Calculated properties

Task: estimate the MACE-MPA-0 (machine-learned potential) result for the (110) surface of CoAgCu (C2/m) (10.1 Å film).
Answer: surface energy 1.3 J/m2

Q: What does PET-OMAD-S (machine-learned potential) give for a (10-10)-oriented surface of trigonal In6PtSr2 (P-3m1) (slab thickness = 11.2 Å)?
A: The surface energy is 0.5 J/m2.

Q: What does r²SCAN give for a (010)-oriented surface of monoclinic AlCuSTe (Cc) (slab thickness = 15.9 Å)?
A: The surface energy is 0.4 J/m2.

Q: What does r²SCAN+SOC give for the (111) surface of Cu3Sn (Pm-3m) (11.0 Å film) (remark: doubtful: it includes the strain energy of another functional's geometry)?
A: The surface energy is 0.8 J/m2.

Task: estimate the HSE result for a (010)-oriented surface of monoclinic Cd2MgSTe2 (Cm) (slab thickness = 4.4 Å).
Answer: surface energy 0.2 J/m2

Task: estimate the GGA-PBEsol result for a (11-20)-oriented surface of rhombohedral GaZnAg2Ca4 (R-3m) (slab thickness = 5.1 Å).
Answer: surface energy 0.7 J/m2

Q: What does vdW-DF-cx give for a (001)-oriented surface of cubic CoSeS (P2_13) (slab thickness = 11.1 Å) (remark: doubtful: it includes the strain energy of another functional's geometry)?
A: The surface energy is 0.9 J/m2.

Q: What does PET-MAD-S 1.6 (machine-learned potential) give for a (001)-oriented surface of tetragonal La4CaTe5 (I4/mmm) (slab thickness = 16.0 Å)?
A: The surface energy is 0.4 J/m2.

Task: estimate the DFT-LDA result for a (001)-oriented surface of cubic palladium phosphide sulfide (P2_13) (slab thickness = 11.6 Å) (remark: doubtful: it includes the strain energy of another functional's geometry).
Answer: surface energy 0.7 J/m2

Task: estimate the r²SCAN+D3(BJ) result for a (100)-oriented surface of tetragonal TlNa2PO4 (I-42m) (slab thickness = 14.1 Å).
Answer: surface energy 0.7 J/m2

Task: estimate the HISS result for a (001)-oriented surface of orthorhombic Zn6Ni5Mn (Immm) (slab thickness = 16.9 Å) (remark: doubtful: it includes the strain energy of another functional's geometry).
Answer: surface energy 1.6 J/m2

Q: What does HSE03 give for the (110) surface of CoNi2Sn4 (C2/m) (3.8 Å film) (remark: doubtful: it includes the strain energy of another functional's geometry)?
A: The surface energy is 0.8 J/m2.

Q: What does WC give for a (110)-oriented surface of cubic PtSnGe (F-43m) (slab thickness = 8.8 Å) (remark: doubtful: it includes the strain energy of another functional's geometry)?
A: The surface energy is 0.8 J/m2.

Q: What does SevenNet-l3i5 (machine-learned potential) give for a (001)-oriented surface of tetragonal Al4Cr (I4/m) (slab thickness = 10.3 Å)?
A: The surface energy is 1.3 J/m2.

Q: What does GGA-PBEsol give for a (001)-oriented surface of orthorhombic Rh8ZrSb2 (Immm) (slab thickness = 18.2 Å)?
A: The surface energy is 2.0 J/m2.

Q: What does r²SCAN+rVV10 give for a (100)-oriented surface of tetragonal NiPtCo2 (I4/mmm) (slab thickness = 7.2 Å) (remark: doubtful: it includes the strain energy of another functional's geometry)?
A: The surface energy is 2.7 J/m2.